Relaxed structures from a DFT study of As substituting for Si at the coincidence interface of tetragonal MoSi2(110) with two sheets of graphene

They can include metastable forms and reference structures, such as a clean host or a free molecule. Learned potentials proposed many of the starting structures, and made any amorphous part.

A periodic cell (AsMo27Si53), relaxed in r2SCAN+rVV10:
81
Lattice="9.5909 0 0 0 9.5909 0 4.7955 4.7955 11.7096" pbc="T T T"
Mo 3.194 0.002 0.004
Mo 6.393 0.001 0.004
Mo 9.589 3.197 0.004
Mo 9.589 6.396 0.004
Si 1.634 1.638 1.266
Si 4.794 1.603 1.285
Si 7.953 1.638 1.266
Si 1.6 4.797 1.285
Si 4.794 4.797 1.286
Si 7.987 4.797 1.285
Si 1.635 7.956 1.266
Si 4.794 7.991 1.285
Si 7.953 7.956 1.266
Si 3.2 3.203 2.622
Si 6.388 3.203 2.622
Si 9.589 3.214 2.619
Si 3.2 6.391 2.622
Si 6.387 6.391 2.622
Si 9.589 6.379 2.619
Si 3.211 9.592 2.619
Si 6.376 9.592 2.619
As 9.589 9.592 2.618
Mo 4.794 1.602 3.906
Mo 7.992 1.598 3.902
Mo 11.186 1.599 3.902
Mo 1.599 4.797 3.906
Mo 4.794 4.797 3.906
Mo 7.988 4.797 3.906
Mo 4.794 7.992 3.906
Mo 7.992 7.995 3.902
Mo 11.186 7.995 3.902
Si 3.199 3.202 5.196
Si 6.389 3.202 5.196
Si 9.589 3.201 5.192
Si 3.199 6.392 5.196
Si 6.389 6.392 5.196
Si 9.589 6.393 5.192
Si 3.198 9.593 5.192
Si 6.39 9.592 5.192
Si 9.589 9.592 5.251
Si 4.794 4.797 6.524
Si 7.99 4.797 6.523
Si 11.189 4.797 6.523
Si 4.794 7.993 6.523
Si 7.986 7.989 6.525
Si 11.193 7.989 6.525
Si 4.794 11.192 6.523
Si 7.986 11.196 6.525
Si 11.193 11.196 6.525
Mo 6.392 3.199 7.809
Mo 9.589 3.199 7.806
Mo 12.787 3.199 7.809
Mo 6.392 6.395 7.809
Mo 9.589 6.395 7.807
Mo 12.787 6.395 7.809
Mo 3.196 9.592 7.806
Mo 6.392 9.592 7.806
Mo 9.589 9.592 7.813
Si 4.794 4.797 9.096
Si 7.991 4.797 9.093
Si 11.187 4.797 9.093
Si 4.794 7.995 9.093
Si 7.99 7.993 9.093
Si 11.188 7.993 9.093
Si 4.794 11.19 9.093
Si 7.99 11.192 9.093
Si 11.188 11.192 9.093
Si 6.39 6.393 10.42
Si 9.589 6.396 10.42
Si 12.789 6.393 10.42
Si 6.394 9.592 10.42
Si 9.589 9.592 10.418
Si 12.785 9.592 10.42
Si 6.39 12.792 10.419
Si 9.589 12.788 10.42
Si 12.789 12.792 10.42
Mo 4.794 4.797 11.704
Mo 7.994 7.997 11.707
Mo 11.184 7.997 11.707
Mo 7.994 11.187 11.707
Mo 11.184 11.187 11.707

A periodic cell (AsC52Mo24Si47), relaxed in r2SCAN+rVV10 with the first 38 atoms held:
124
Lattice="9.0194 0 0 4.4882 7.8234 0 0.1431 -0.2157 21.3268" pbc="T T T"
C 0.229 -0.022 15.705
C 7.858 0.377 15.692
C 2.656 0.578 15.69
C 1.267 0.98 15.689
C 5.082 1.182 15.696
C 3.694 1.58 15.695
C 7.508 1.781 15.691
C 6.119 2.185 15.692
C 9.935 2.381 15.688
C 8.547 2.784 15.687
C 3.344 2.985 15.715
C 10.973 3.387 15.701
C 5.771 3.59 15.687
C 4.384 3.991 15.701
C 8.198 4.189 15.678
C 6.811 4.592 15.677
C 10.623 4.79 15.678
C 9.237 5.19 15.684
C 4.03 5.392 15.701
C 11.661 5.792 15.689
C 6.461 5.994 15.694
C 5.07 6.396 15.718
C 8.884 6.595 15.711
C 7.495 6.999 15.694
C 11.312 7.197 15.695
C 9.923 7.601 15.713
Si 2.821 0.325 19.046
Si 11.767 5.507 19.044
Si 7.336 0.313 19.058
Si 5.017 1.593 19.059
Si 9.534 1.587 19.059
Mo 2.789 2.919 19.106
Mo 7.305 2.905 19.115
Si 5.071 4.234 19.056
Si 9.578 4.234 19.067
Si 7.263 5.503 19.064
Mo 5.035 6.819 19.105
Mo 9.533 6.828 19.109
Si 2.66 0.525 2.228
Si 7.17 0.525 2.23
Si 4.898 1.822 2.231
Si 9.408 1.821 2.231
Mo 2.646 3.129 2.228
Mo 7.156 3.129 2.231
Si 4.905 4.437 2.23
Si 9.414 4.437 2.233
Si 7.142 5.732 2.232
Si 11.652 5.733 2.23
Mo 4.891 7.04 2.23
Mo 9.399 7.041 2.228
Mo 3.78 1.174 4.485
Mo 8.286 1.18 4.488
Si 1.525 2.482 4.488
Si 6.041 2.484 4.496
Si 3.767 3.779 4.483
Si 8.273 3.776 4.498
Mo 6.027 5.081 4.489
Mo 10.532 5.085 4.485
Si 3.77 6.393 4.487
Si 8.281 6.391 4.489
Si 6.008 7.689 4.486
Si 10.521 7.69 4.483
Si 4.888 1.815 6.749
Mo 2.647 3.131 6.716
Mo 4.888 7.042 6.715
Mo 9.401 7.041 6.717
Si 2.662 0.527 6.761
Si 7.18 0.528 6.768
Si 9.404 1.818 6.778
Mo 7.166 3.136 6.772
Si 4.909 4.446 6.768
Si 9.423 4.443 6.775
Si 7.134 5.733 6.778
Si 11.644 5.729 6.76
Mo 8.294 1.146 8.933
Mo 3.786 1.168 8.911
Mo 5.981 5.107 8.933
Mo 10.536 5.086 8.927
Si 5.977 2.44 8.959
Si 1.607 2.463 8.99
Si 3.737 3.786 8.974
Si 12.783 6.396 8.981
Si 8.302 6.464 8.987
Si 5.972 7.667 8.982
Si 10.517 7.66 8.979
As 8.198 3.747 9.261
C 8.906 1.263 12.346
C 10.632 4.673 12.349
C 5.427 4.874 12.338
C 6.467 5.88 12.346
C 4.051 0.06 12.374
C 2.662 0.463 12.369
C 6.478 0.66 12.377
C 5.09 1.062 12.381
C 7.514 1.665 12.365
C 2.314 1.869 12.374
C 9.946 2.269 12.361
C 4.74 2.466 12.383
C 3.353 2.87 12.382
C 7.165 3.068 12.386
C 5.78 3.468 12.372
C 9.593 3.67 12.365
C 8.204 4.071 12.373
C 3.003 4.273 12.365
C 4.038 5.277 12.36
C 7.855 5.477 12.368
C 10.279 6.08 12.359
C 8.89 6.479 12.373
C 12.706 6.679 12.367
C 11.317 7.082 12.372
C 6.113 7.284 12.363
C 4.725 7.682 12.363
Mo 3.921 0.959 21.312
Mo 8.433 0.954 21.314
Si 1.679 2.27 21.275
Si 6.19 2.269 21.277
Si 3.9 3.557 21.275
Si 8.409 3.555 21.279
Mo 6.166 4.868 21.316
Mo 10.676 4.869 21.314
Si 3.923 6.181 21.273
Si 8.431 6.183 21.277
Si 6.144 7.467 21.273
Si 10.652 7.467 21.275

A periodic cell (AsC52Mo24Si47), relaxed in r2SCAN+rVV10 with the first 38 atoms held:
124
Lattice="9.0194 0 0 4.4882 7.8234 0 0.1431 -0.2157 21.3268" pbc="T T T"
C 0.229 -0.022 15.705
C 7.858 0.377 15.692
C 2.656 0.578 15.69
C 1.267 0.98 15.689
C 5.082 1.182 15.696
C 3.694 1.58 15.695
C 7.508 1.781 15.691
C 6.119 2.185 15.692
C 9.935 2.381 15.688
C 8.547 2.784 15.687
C 3.344 2.985 15.715
C 10.973 3.387 15.701
C 5.771 3.59 15.687
C 4.384 3.991 15.701
C 8.198 4.189 15.678
C 6.811 4.592 15.677
C 10.623 4.79 15.678
C 9.237 5.19 15.684
C 4.03 5.392 15.701
C 11.661 5.792 15.689
C 6.461 5.994 15.694
C 5.07 6.396 15.718
C 8.884 6.595 15.711
C 7.495 6.999 15.694
C 11.312 7.197 15.695
C 9.923 7.601 15.713
Si 2.821 0.325 19.046
Si 11.767 5.507 19.044
Si 7.336 0.313 19.058
Si 5.017 1.593 19.059
Si 9.534 1.587 19.059
Mo 2.789 2.919 19.106
Mo 7.305 2.905 19.115
Si 5.071 4.234 19.056
Si 9.578 4.234 19.067
Si 7.263 5.503 19.064
Mo 5.035 6.819 19.105
Mo 9.533 6.828 19.109
Si 2.657 0.525 2.23
Si 7.168 0.525 2.228
Si 4.895 1.822 2.227
Si 9.406 1.821 2.229
Mo 2.644 3.13 2.227
Mo 7.154 3.129 2.228
Si 4.902 4.438 2.228
Si 9.412 4.437 2.228
Si 7.14 5.734 2.23
Si 11.651 5.734 2.23
Mo 4.889 7.041 2.229
Mo 9.398 7.041 2.226
Mo 3.776 1.174 4.482
Mo 8.289 1.17 4.486
Si 1.524 2.48 4.485
Si 6.034 2.482 4.485
Si 3.764 3.779 4.481
Si 8.272 3.778 4.485
Mo 6.017 5.091 4.487
Mo 10.531 5.086 4.483
Si 3.771 6.395 4.492
Si 8.276 6.394 4.486
Si 6.003 7.689 4.494
Si 10.518 7.691 4.481
Mo 2.643 3.132 6.712
Mo 7.152 3.131 6.715
Mo 9.398 7.041 6.713
Si 2.666 0.532 6.763
Si 7.172 0.534 6.765
Si 4.886 1.818 6.753
Si 9.396 1.825 6.772
Si 4.908 4.442 6.764
Si 9.412 4.441 6.764
Si 7.134 5.728 6.773
Si 11.637 5.728 6.752
Mo 4.896 7.051 6.768
Mo 3.779 1.167 8.909
Mo 8.256 1.198 8.926
Mo 6.007 5.058 8.925
Mo 10.533 5.085 8.918
Si 6.026 2.48 8.967
Si 10.563 2.562 8.984
Si 3.752 3.747 8.976
Si 8.225 3.761 9
Si 8.354 6.367 8.985
Si 12.718 6.359 8.974
Si 10.49 7.695 8.977
As 5.934 7.654 9.213
C 0.238 -0.125 12.393
C 4.052 0.076 12.39
C 2.663 0.479 12.395
C 6.479 0.676 12.382
C 5.09 1.079 12.386
C 8.908 1.28 12.368
C 7.516 1.681 12.372
C 2.315 1.884 12.387
C 9.946 2.284 12.374
C 4.742 2.483 12.389
C 3.354 2.886 12.388
C 7.168 3.085 12.387
C 5.781 3.485 12.381
C 9.593 3.687 12.366
C 8.205 4.087 12.379
C 3.004 4.289 12.371
C 10.633 4.69 12.35
C 5.428 4.89 12.363
C 4.039 5.292 12.376
C 7.856 5.493 12.384
C 6.468 5.895 12.377
C 10.28 6.096 12.369
C 8.891 6.495 12.39
C 12.707 6.696 12.382
C 11.318 7.098 12.383
C 6.114 7.299 12.398
Mo 3.919 0.959 21.312
Mo 8.431 0.955 21.313
Si 1.678 2.27 21.274
Si 6.188 2.269 21.275
Si 3.898 3.557 21.274
Si 8.408 3.555 21.278
Mo 6.165 4.868 21.315
Mo 10.675 4.869 21.313
Si 3.922 6.181 21.273
Si 8.43 6.183 21.276
Si 6.142 7.467 21.273
Si 10.651 7.467 21.274

A periodic cell (AsC52Mo24Si47), relaxed in r2SCAN+rVV10 with the first 38 atoms held:
124
Lattice="9.0194 0 0 4.4882 7.8234 0 0.1431 -0.2157 21.3268" pbc="T T T"
C 0.229 -0.022 15.705
C 7.858 0.377 15.692
C 2.656 0.578 15.69
C 1.267 0.98 15.689
C 5.082 1.182 15.696
C 3.694 1.58 15.695
C 7.508 1.781 15.691
C 6.119 2.185 15.692
C 9.935 2.381 15.688
C 8.547 2.784 15.687
C 3.344 2.985 15.715
C 10.973 3.387 15.701
C 5.771 3.59 15.687
C 4.384 3.991 15.701
C 8.198 4.189 15.678
C 6.811 4.592 15.677
C 10.623 4.79 15.678
C 9.237 5.19 15.684
C 4.03 5.392 15.701
C 11.661 5.792 15.689
C 6.461 5.994 15.694
C 5.07 6.396 15.718
C 8.884 6.595 15.711
C 7.495 6.999 15.694
C 11.312 7.197 15.695
C 9.923 7.601 15.713
Si 2.821 0.325 19.046
Si 11.767 5.507 19.044
Si 7.336 0.313 19.058
Si 5.017 1.593 19.059
Si 9.534 1.587 19.059
Mo 2.789 2.919 19.106
Mo 7.305 2.905 19.115
Si 5.071 4.234 19.056
Si 9.578 4.234 19.067
Si 7.263 5.503 19.064
Mo 5.035 6.819 19.105
Mo 9.533 6.828 19.109
Si 2.661 0.522 2.228
Si 7.17 0.521 2.232
Si 4.899 1.818 2.23
Si 9.408 1.817 2.229
Mo 2.647 3.126 2.229
Mo 7.157 3.126 2.228
Si 4.905 4.433 2.228
Si 9.415 4.434 2.23
Si 7.144 5.73 2.232
Si 11.653 5.73 2.231
Mo 4.891 7.037 2.228
Mo 9.401 7.038 2.229
Mo 3.784 1.163 4.487
Mo 8.289 1.168 4.485
Si 1.528 2.476 4.486
Si 6.038 2.475 4.487
Si 3.766 3.772 4.484
Si 8.278 3.774 4.484
Mo 6.025 5.081 4.485
Mo 10.532 5.086 4.487
Si 3.771 6.389 4.487
Si 8.286 6.39 4.494
Si 6.011 7.685 4.483
Si 10.518 7.683 4.496
Mo 2.647 3.123 6.712
Mo 7.159 3.124 6.716
Mo 4.892 7.036 6.718
Si 2.668 0.526 6.764
Si 7.182 0.526 6.772
Si 4.893 1.815 6.772
Si 9.401 1.812 6.759
Si 4.908 4.433 6.761
Si 9.425 4.432 6.769
Si 7.132 5.721 6.751
Si 11.652 5.721 6.776
Mo 9.414 7.039 6.769
Mo 3.753 1.175 8.92
Mo 8.294 1.178 8.925
Mo 10.54 5.04 8.929
Mo 6.021 5.082 8.916
Si 10.548 2.472 8.973
Si 6.059 2.551 8.984
Si 3.732 3.743 8.979
Si 8.268 3.749 8.989
Si 8.221 6.34 8.963
Si 3.847 6.367 9
Si 5.983 7.691 8.978
As 10.458 7.641 9.227
C 0.235 -0.082 12.367
C 4.05 0.119 12.378
C 2.66 0.522 12.37
C 6.476 0.72 12.389
C 5.088 1.123 12.392
C 8.904 1.322 12.35
C 7.512 1.725 12.37
C 2.312 1.928 12.374
C 9.943 2.327 12.361
C 4.739 2.526 12.393
C 3.352 2.929 12.385
C 7.164 3.128 12.387
C 5.778 3.528 12.384
C 9.59 3.73 12.36
C 8.201 4.13 12.374
C 3.001 4.332 12.368
C 10.629 4.733 12.351
C 5.425 4.932 12.356
C 4.036 5.335 12.371
C 7.852 5.535 12.371
C 6.464 5.938 12.355
C 10.277 6.139 12.373
C 8.888 6.538 12.38
C 12.704 6.738 12.373
C 11.315 7.141 12.386
C 6.111 7.342 12.366
Mo 3.921 0.957 21.313
Mo 8.432 0.953 21.314
Si 1.68 2.268 21.274
Si 6.19 2.267 21.276
Si 3.9 3.555 21.274
Si 8.409 3.553 21.278
Mo 6.166 4.867 21.315
Mo 10.677 4.867 21.314
Si 3.923 6.179 21.273
Si 8.432 6.181 21.277
Si 6.144 7.465 21.273
Si 10.652 7.465 21.275

A periodic cell (AsC52Mo24Si47), relaxed in r2SCAN+rVV10 with the first 38 atoms held:
124
Lattice="9.0194 0 0 4.4882 7.8234 0 0.1431 -0.2157 21.3268" pbc="T T T"
C 0.229 -0.022 15.705
C 7.858 0.377 15.692
C 2.656 0.578 15.69
C 1.267 0.98 15.689
C 5.082 1.182 15.696
C 3.694 1.58 15.695
C 7.508 1.781 15.691
C 6.119 2.185 15.692
C 9.935 2.381 15.688
C 8.547 2.784 15.687
C 3.344 2.985 15.715
C 10.973 3.387 15.701
C 5.771 3.59 15.687
C 4.384 3.991 15.701
C 8.198 4.189 15.678
C 6.811 4.592 15.677
C 10.623 4.79 15.678
C 9.237 5.19 15.684
C 4.03 5.392 15.701
C 11.661 5.792 15.689
C 6.461 5.994 15.694
C 5.07 6.396 15.718
C 8.884 6.595 15.711
C 7.495 6.999 15.694
C 11.312 7.197 15.695
C 9.923 7.601 15.713
Si 2.821 0.325 19.046
Si 11.767 5.507 19.044
Si 7.336 0.313 19.058
Si 5.017 1.593 19.059
Si 9.534 1.587 19.059
Mo 2.789 2.919 19.106
Mo 7.305 2.905 19.115
Si 5.071 4.234 19.056
Si 9.578 4.234 19.067
Si 7.263 5.503 19.064
Mo 5.035 6.819 19.105
Mo 9.533 6.828 19.109
Si 2.657 0.526 2.231
Si 7.168 0.525 2.231
Si 4.896 1.823 2.227
Si 9.406 1.821 2.229
Mo 2.644 3.13 2.228
Mo 7.154 3.13 2.23
Si 4.902 4.438 2.232
Si 9.413 4.438 2.23
Si 7.139 5.734 2.23
Si 11.651 5.734 2.232
Mo 4.888 7.041 2.23
Mo 9.398 7.042 2.227
Mo 3.776 1.174 4.484
Mo 8.288 1.17 4.487
Si 1.523 2.482 4.483
Si 6.035 2.483 4.486
Si 3.763 3.781 4.487
Si 8.274 3.78 4.487
Mo 6.017 5.091 4.489
Mo 10.531 5.087 4.485
Si 3.771 6.396 4.497
Si 8.277 6.394 4.483
Si 6.003 7.689 4.495
Si 10.519 7.69 4.487
Si 2.668 0.534 6.748
Mo 2.643 3.132 6.716
Mo 7.155 3.134 6.714
Mo 9.398 7.042 6.717
Si 7.172 0.535 6.776
Si 4.893 1.823 6.761
Si 9.395 1.825 6.767
Si 4.908 4.442 6.776
Si 9.42 4.445 6.761
Si 7.133 5.728 6.768
Si 11.641 5.731 6.775
Mo 4.877 7.04 6.77
Mo 3.775 1.168 8.911
Mo 8.284 1.222 8.931
Mo 6.045 5.074 8.93
Mo 10.533 5.086 8.929
Si 6.069 2.508 8.977
Si 10.551 2.517 8.979
Si 3.746 3.701 8.988
Si 8.274 3.789 8.981
Si 8.307 6.382 8.977
Si 6.067 7.732 8.959
Si 10.444 7.713 8.985
As 3.832 6.443 9.259
C 8.947 1.269 12.349
C 10.671 4.68 12.343
C 4.09 0.066 12.371
C 2.702 0.469 12.37
C 6.517 0.666 12.369
C 5.129 1.068 12.376
C 7.555 1.671 12.353
C 2.353 1.874 12.375
C 9.985 2.274 12.361
C 4.78 2.472 12.384
C 3.393 2.876 12.384
C 7.206 3.075 12.375
C 5.819 3.474 12.376
C 9.631 3.676 12.355
C 8.243 4.077 12.367
C 3.042 4.278 12.368
C 5.465 4.878 12.356
C 4.077 5.281 12.378
C 7.893 5.483 12.364
C 6.505 5.885 12.35
C 10.318 6.086 12.357
C 8.929 6.485 12.37
C 12.745 6.685 12.377
C 11.356 7.088 12.375
C 6.152 7.29 12.366
C 4.765 7.689 12.374
Mo 3.919 0.959 21.312
Mo 8.431 0.955 21.314
Si 1.679 2.27 21.275
Si 6.189 2.269 21.276
Si 3.899 3.557 21.275
Si 8.409 3.555 21.278
Mo 6.165 4.868 21.316
Mo 10.676 4.87 21.314
Si 3.922 6.181 21.273
Si 8.431 6.183 21.277
Si 6.142 7.467 21.274
Si 10.651 7.467 21.275

A periodic cell (AsC52Mo24Si47), relaxed in r2SCAN+rVV10 with the first 38 atoms held:
124
Lattice="9.0194 0 0 4.4882 7.8234 0 0.1431 -0.2157 21.3268" pbc="T T T"
C 0.229 -0.022 15.705
C 7.858 0.377 15.692
C 2.656 0.578 15.69
C 1.267 0.98 15.689
C 5.082 1.182 15.696
C 3.694 1.58 15.695
C 7.508 1.781 15.691
C 6.119 2.185 15.692
C 9.935 2.381 15.688
C 8.547 2.784 15.687
C 3.344 2.985 15.715
C 10.973 3.387 15.701
C 5.771 3.59 15.687
C 4.384 3.991 15.701
C 8.198 4.189 15.678
C 6.811 4.592 15.677
C 10.623 4.79 15.678
C 9.237 5.19 15.684
C 4.03 5.392 15.701
C 11.661 5.792 15.689
C 6.461 5.994 15.694
C 5.07 6.396 15.718
C 8.884 6.595 15.711
C 7.495 6.999 15.694
C 11.312 7.197 15.695
C 9.923 7.601 15.713
Si 2.821 0.325 19.046
Si 11.767 5.507 19.044
Si 7.336 0.313 19.058
Si 5.017 1.593 19.059
Si 9.534 1.587 19.059
Mo 2.789 2.919 19.106
Mo 7.305 2.905 19.115
Si 5.071 4.234 19.056
Si 9.578 4.234 19.067
Si 7.263 5.503 19.064
Mo 5.035 6.819 19.105
Mo 9.533 6.828 19.109
Si 2.662 0.523 2.23
Si 7.173 0.522 2.229
Si 4.9 1.819 2.228
Si 9.412 1.818 2.231
Mo 2.649 3.126 2.23
Mo 7.159 3.126 2.228
Si 4.906 4.433 2.231
Si 9.418 4.433 2.231
Si 7.145 5.73 2.228
Si 11.655 5.729 2.229
Mo 4.894 7.037 2.228
Mo 9.403 7.038 2.229
Mo 3.781 1.174 4.487
Mo 8.294 1.17 4.484
Si 1.534 2.478 4.495
Si 6.041 2.476 4.483
Si 3.767 3.771 4.493
Si 8.282 3.773 4.488
Mo 6.027 5.08 4.485
Mo 10.541 5.075 4.488
Si 3.774 6.388 4.483
Si 8.287 6.389 4.486
Si 6.014 7.687 4.487
Si 10.525 7.685 4.486
Mo 7.162 3.125 6.717
Si 4.921 4.44 6.748
Mo 4.895 7.037 6.717
Mo 9.409 7.035 6.713
Si 2.675 0.52 6.772
Si 7.187 0.526 6.758
Si 4.901 1.808 6.763
Si 9.406 1.813 6.769
Mo 2.643 3.118 6.768
Si 9.423 4.438 6.779
Si 7.146 5.726 6.763
Si 11.649 5.727 6.77
Mo 3.829 1.143 8.92
Mo 8.301 1.174 8.924
Mo 6.017 5.084 8.916
Mo 10.538 5.111 8.933
Si 6.075 2.467 8.973
Si 3.836 3.81 8.955
Si 8.198 3.796 9.006
Si 8.325 6.405 8.98
Si 12.802 6.419 8.991
Si 5.996 7.61 8.986
Si 10.538 7.683 8.973
As 1.62 2.513 9.235
C 10.489 4.722 12.35
C 9.114 -0.093 12.375
C 3.908 0.108 12.368
C 2.519 0.511 12.38
C 6.336 0.708 12.372
C 4.947 1.112 12.368
C 8.763 1.312 12.362
C 7.372 1.714 12.369
C 2.171 1.917 12.391
C 9.802 2.317 12.379
C 4.597 2.516 12.383
C 3.211 2.918 12.391
C 7.023 3.116 12.386
C 5.637 3.517 12.38
C 9.448 3.719 12.37
C 8.062 4.119 12.377
C 2.861 4.321 12.371
C 5.285 4.922 12.358
C 3.896 5.325 12.372
C 7.712 5.524 12.37
C 6.324 5.928 12.359
C 10.137 6.128 12.359
C 8.748 6.527 12.37
C 12.565 6.728 12.374
C 11.175 7.13 12.373
C 5.971 7.331 12.377
Mo 3.922 0.957 21.313
Mo 8.434 0.953 21.314
Si 1.681 2.269 21.275
Si 6.191 2.267 21.276
Si 3.901 3.555 21.275
Si 8.411 3.553 21.278
Mo 6.167 4.866 21.315
Mo 10.678 4.867 21.314
Si 3.924 6.179 21.273
Si 8.433 6.181 21.277
Si 6.145 7.465 21.273
Si 10.654 7.465 21.274

A periodic cell (AsC52Mo24Si47), relaxed in r2SCAN+rVV10 with the first 38 atoms held:
124
Lattice="9.0194 0 0 4.4882 7.8234 0 0.1431 -0.2157 21.3268" pbc="T T T"
C 0.229 -0.022 15.705
C 7.858 0.377 15.692
C 2.656 0.578 15.69
C 1.267 0.98 15.689
C 5.082 1.182 15.696
C 3.694 1.58 15.695
C 7.508 1.781 15.691
C 6.119 2.185 15.692
C 9.935 2.381 15.688
C 8.547 2.784 15.687
C 3.344 2.985 15.715
C 10.973 3.387 15.701
C 5.771 3.59 15.687
C 4.384 3.991 15.701
C 8.198 4.189 15.678
C 6.811 4.592 15.677
C 10.623 4.79 15.678
C 9.237 5.19 15.684
C 4.03 5.392 15.701
C 11.661 5.792 15.689
C 6.461 5.994 15.694
C 5.07 6.396 15.718
C 8.884 6.595 15.711
C 7.495 6.999 15.694
C 11.312 7.197 15.695
C 9.923 7.601 15.713
Si 2.821 0.325 19.046
Si 11.767 5.507 19.044
Si 7.336 0.313 19.058
Si 5.017 1.593 19.059
Si 9.534 1.587 19.059
Mo 2.789 2.919 19.106
Mo 7.305 2.905 19.115
Si 5.071 4.234 19.056
Si 9.578 4.234 19.067
Si 7.263 5.503 19.064
Mo 5.035 6.819 19.105
Mo 9.533 6.828 19.109
Si 2.66 0.521 2.228
Si 7.17 0.52 2.227
Si 4.897 1.817 2.23
Si 9.409 1.817 2.231
Mo 2.646 3.125 2.23
Mo 7.156 3.124 2.228
Si 4.903 4.432 2.232
Si 9.415 4.432 2.23
Si 7.142 5.728 2.23
Si 11.652 5.728 2.231
Mo 4.89 7.036 2.228
Mo 9.4 7.037 2.229
Mo 3.777 1.172 4.487
Mo 8.289 1.168 4.484
Si 1.53 2.476 4.494
Si 6.035 2.476 4.487
Si 3.763 3.769 4.496
Si 8.277 3.772 4.483
Mo 6.022 5.078 4.485
Mo 10.537 5.073 4.488
Si 3.771 6.385 4.487
Si 8.28 6.386 4.486
Si 6.01 7.683 4.483
Si 10.519 7.682 4.485
Si 9.397 1.808 6.75
Mo 7.156 3.122 6.716
Mo 4.889 7.035 6.717
Mo 9.4 7.03 6.712
Si 2.67 0.517 6.765
Si 7.173 0.519 6.762
Si 4.895 1.806 6.772
Mo 2.657 3.126 6.769
Si 4.911 4.435 6.771
Si 9.419 4.436 6.769
Si 7.132 5.72 6.758
Si 11.646 5.725 6.777
Mo 3.784 1.115 8.922
Mo 8.293 1.177 8.917
Mo 6.013 5.08 8.922
Mo 10.504 5.092 8.93
Si 10.483 2.444 8.962
Si 6.11 2.45 8.981
Si 8.24 3.782 8.989
Si 8.275 6.372 8.97
Si 12.804 6.468 9.002
Si 6.002 7.654 8.976
Si 10.487 7.656 8.98
As 3.697 3.716 9.237
C 0.229 -0.003 12.369
C 4.044 0.198 12.363
C 2.654 0.601 12.366
C 6.471 0.798 12.378
C 5.083 1.202 12.377
C 8.899 1.401 12.358
C 7.508 1.803 12.369
C 2.305 2.006 12.382
C 9.937 2.406 12.371
C 4.733 2.605 12.394
C 3.345 3.008 12.399
C 7.159 3.206 12.385
C 5.772 3.606 12.381
C 9.584 3.808 12.366
C 8.196 4.208 12.375
C 2.994 4.411 12.385
C 10.624 4.812 12.358
C 5.419 5.011 12.355
C 4.029 5.415 12.376
C 7.846 5.614 12.368
C 6.458 6.017 12.353
C 10.271 6.217 12.365
C 8.882 6.616 12.371
C 12.698 6.817 12.374
C 11.309 7.22 12.377
C 6.105 7.421 12.365
Mo 3.92 0.956 21.313
Mo 8.433 0.952 21.313
Si 1.68 2.268 21.276
Si 6.189 2.266 21.276
Si 3.899 3.554 21.275
Si 8.409 3.552 21.279
Mo 6.165 4.865 21.315
Mo 10.676 4.867 21.314
Si 3.923 6.178 21.273
Si 8.431 6.18 21.276
Si 6.143 7.464 21.273
Si 10.652 7.465 21.275
